First-principles data

## monoclinic C10H18O4S2 (P21/c, No. 14)
r2SCAN+rVV10 results
energy of formation: -0.25 eV/atom

## BaSr4Ni (C2/c)
r2SCAN results
energy of formation: 0.03 eV/atom

## monoclinic Al4EuO12Pr3 (C2, No. 5)
r2SCAN results
energy of formation: -3.48 eV/atom

## tetragonal IrRhTaV (I-4m2, No. 119)
r2SCAN results
energy of formation: -0.58 eV/atom

## monoclinic Au2Cu6Ge (P2/m, No. 10)
r2SCAN results
energy of formation: 0.06 eV/atom

## Ac(OH)2Cl (Pnma)
r2SCAN results
energy of formation: -2.34 eV/atom

## triclinic Fe3O10Sr4 (P-1, No. 2)
r2SCAN+U results
energy of formation: -2.27 eV/atom

## monoclinic Br2CeCl4U (Pm, No. 6)
r2SCAN+U results
energy of formation: -2.36 eV/atom

## tetragonal BiCd2NaO4 (I-4m2, No. 119)
r2SCAN results
energy of formation: -1.31 eV/atom

## tetragonal Ag5Ga3 (P-4m2, No. 115)
r2SCAN results
energy of formation: 0.04 eV/atom

## Yb3SbBr3 (Pm-3m)
r2SCAN+rVV10 results
energy of formation: -1.82 eV/atom

## orthorhombic CaGe2Rh (Immm, No. 71)
r2SCAN results
energy of formation: -0.68 eV/atom

## rhombohedral CoCrTe6 (R-3, No. 148)
r2SCAN results
energy of formation: -0.07 eV/atom

## CaCu9Sn2 (P4/mbm)
r2SCAN results
energy of formation: -0.10 eV/atom

## monoclinic Ag2F6Y (C2/m, No. 12)
r2SCAN results
energy of formation: -2.60 eV/atom

## cubic Co6La12Pt (Im-3, No. 204)
r2SCAN results
energy of formation: -0.08 eV/atom

## Na2CuCdF6 (P21/c)
r2SCAN+U results
energy of formation: -2.50 eV/atom

## Li4Pu3SbS8 (R-3m)
r2SCAN results
energy of formation: -1.62 eV/atom

## orthorhombic CsO6SbTe (Imma, No. 74)
r2SCAN results
energy of formation: -1.53 eV/atom

## CuV3(PO4)4 (Pm)
r2SCAN+U results
energy of formation: -2.36 eV/atom

## LaPd2Sb2 (P4/nmm)
r2SCAN results
energy of formation: -0.95 eV/atom

## Sr2Ni4SnSi (P-3m1)
r2SCAN results
energy of formation: -0.35 eV/atom

## orthorhombic B4Ni2Ta (Immm, No. 71)
r2SCAN results
energy of formation: -0.45 eV/atom

## tetragonal MoNb5Ru2 (I4/mmm, No. 139)
r2SCAN results
energy of formation: -0.26 eV/atom